Compound, Symmetry, Case, Method, Remark, Result
amorphous Cu65Al35, -, "melt-quenched, atoms at rest", r2SCAN + Kubo-Greenwood on PBEsol geometries, this method missed its lab check on glasses; one sample is partly crystalline; a learned potential made the glass, residual resistivity 75.3 μΩ cm
amorphous In-Ga-Zn oxide (In:Ga:Zn = 1:2:1), -, "Zn atom (neighbours O at 1.91, 1.92, 2.04 and 2.39 Å; nearest metal Zn at 2.97 Å; 2.15 Å from the defect) at an O vacancy (charge +2; the missing O was bonded to 1 In, 1 Ga and 1 Zn; nearest metals Zn at 2.1 Å, Ga at 2.7 Å, In at 2.9 Å, Zn at 3.4 Å and Ga at 3.5 Å)", r2SCAN, "not checked against measurements; a learned potential made the glass; includes a lasting rearrangement of the glass; without the cell's charged background, about 0.2 eV higher per unit of positive charge; with the core hole its sign may differ", initial-state Zn 1s binding-energy shift (relative to its element's mean in the defect-free film) 0.63 eV; initial-state Zn 1s binding-energy shift (relative to the same atom without the defect) 0.86 eV
Ir3Lu5, No. 193, r2SCAN structure, HSE06 + Boltzmann transport with a constant relaxation time, the same calculation in r2SCAN missed its lab check on Hall coefficients for a constant mean free path; the mean Hall coefficient's sign depends on the scattering that is assumed; may not be converged, ordinary weak-field Hall coefficient at 295 K (negative if electron-like) (field along a) -0.001 ×10⁻¹⁰ m³/C; ordinary weak-field Hall coefficient at 295 K (negative if electron-like) (field along c) 0.739 ×10⁻¹⁰ m³/C; ordinary weak-field Hall coefficient at 295 K (negative if electron-like) (averaged over directions) 0.246 ×10⁻¹⁰ m³/C
amorphous gallium zinc oxide with an atomic Ga:Zn ratio of 1:2, -, "O atom (bonded to 1 Ga and 2 Zn at 1.82 to 1.90 Å), defect-free, quenched sample 2", r2SCAN with semicore states, such values missed their lab check; a learned potential made the glass, quadrupole coupling C_Q of ¹⁷O 5.09 MHz
"Ca and Zr co-doped wurtzite AlN (25% and 25% of cation sites, respectively)", -, "stress-free, one quasi-random Al24Ca12Zr12N48 cell, single domain", r2SCAN, not checked against measurements, "piezoelectric constant e33 2.66 C/m²; piezoelectric constant e31 -0.54 C/m²; piezoelectric constant e15 -0.28 C/m²; piezoelectric constant e31,f of a clamped film -2.42 C/m²"
"amorphous mixed oxide of indium, gallium and zinc in the atomic proportions 2:1:2", -, "O atom (neighbours Zn at 2.03 Å (which has 4 O), In at 2.09 Å (5 O), In at 2.12 Å (5 O), In at 2.34 Å (6 O); 2.43 Å from the defect) at an O vacancy (charge +2; the missing O was bonded to 2 In and 2 Zn; nearest metals In at 2.4 Å, Zn at 2.7 Å, In at 2.8 Å, Zn at 3.2 Å and In at 3.6 Å), 1 eV broadening, energy scale calibrated to ZnO's measured peak", r2SCAN with a full core hole, such values missed their lab check; a learned potential made the glass; includes a lasting rearrangement of the glass, onset of the O K-edge absorption (where the cross-section reaches 0.25 Mb) 531.69 eV; centroid of the O K-edge absorption (over 528 to 548 eV) 538.34 eV; peak energy of the O K-edge absorption (1st of 2 peaks) 534.9 eV; peak energy of the O K-edge absorption (2nd of 2 peaks) 537.3 eV
low-cristobalite SiO2 (101) facet terminated by single silanols at 4.9/nm², -, "N atom (in C4H13N2OZr; bonded to 2 C and Zr; accepting an H bond from O; one of 2 alike) of the adsorbed product of the step O-Zr(NMe2)3* + H2O → O-Zr(NMe2)2(OH)* + HNMe2 (earlier: Zr(NMe2)4 binds at O-H and loses NMe2 as HNMe2), coverage 0.61 per nm²", HSE06 ΔSCF on r2SCAN+rVV10 geometries, "its lab check passed, but had no case like this; the product may have lower forms", "core-level N 1s binding energy (from the vacuum level of the adsorbate-free surface, calibrated to one measured line) 403.48 eV"
Si36F8O68 model of FSG (SiOF) containing 7 atom % F, -, "one N2 molecule, at one cell's bottleneck, in a ring of 8 Si and 8 O atoms, centred 2.42 Å from the nearest atom of the undisturbed glass, closest contact N to O 2.73 Å", PBE0-D3(BJ) on r2SCAN+rVV10 geometries, not checked against measurements; the glass is a bond-switching model, "barrier to permeation (highest point of the easiest path through the glass, relative to the free gas) 0.36 eV; barrier to diffusion (highest point of the easiest path through the glass, relative to the lowest site) 0.62 eV"
interstitial H in amorphous In-Ga oxide (In:Ga = 1:5), -, "charge -1, with H bonded to Ga at 1.54 Å, and 2.56 Å from the nearest O", r2SCAN, a learned potential made the glass; this method's wavenumbers just missed their lab check, highest harmonic wavenumber of H 2008 cm-1; Bader charge of H -0.37 e
GaAs, No. 216, "coherent (111) twin boundary, a rotation twin, under 3% tensile strain along the plane's normal, counting the work against that constant stress", HSE06 on r2SCAN geometries, not checked against measurements, fault energy 16.6 mJ/m²
elementary reaction Si3H8* → SiH3SiH2SiH2* + H* on the Si-terminated (111) surface of C54-phase TiSi2 at a preadsorbed Cl coverage of 10.3 nm⁻², -, 1.36 nm² cell, r2SCAN+rVV10//rev-vdW-DF2, "the same calculation in rev-vdW-DF2 missed its lab check on clean surfaces' barriers; the surface itself rearranges; the layer rearranges into a lower form than its reference; an adsorbed state may be short-lived; the layer has a lower arrangement that the search missed; counts from the reactant's rearranged layer; the top may be too high, as its layer is in a higher form than the reactant's; may include a further rebuilding of the surface", reverse activation barrier from the separately adsorbed products 2.12 eV
amorphous ZrO2, -, "one Kr atom, at one cell's bottleneck, in a ring of 5 Zr and 5 O atoms, centred 1.78 Å from the nearest atom of the undisturbed glass, closest contact Kr to O 2.50 Å, at the transition state", r2SCAN+rVV10, a learned potential made the glass; bonds of the glass change; a lower path may be missing, Bader charge of Kr -0.02 e; largest displacement of an atom of the glass 1.72 Å; strain energy of the glass 3.57 eV